## ordered W$_{0.5}$Mo$_{0.5}$ in Cmmm, orthorhombic
PET-OMat-S (machine-learned potential) results
energy relative to the Ama2 phase: -99.30 meV atom⁻¹